DFT results

Q: What does DFT-PBEsol give for C54 TiSi2 [Fddd] (+0.75% uniaxial strain along [010])?
A: The density of states within about 0.2 eV of the Fermi level is 0.365 states/eV per atom, the energy relative to the unstrained cell is 0.729 meV/atom and the uniaxial stress, positive in tension is 2.483 GPa.

Q: What does DFT-PBEsol give for cubic CoAg2 [Fm-3m, No. 225] (remark: doubtful: the average over energy may be far from the value at the Fermi level itself, and can even change the other way)?
A: The density of states within about 0.2 eV of the Fermi level is 1.764 states/eV per atom.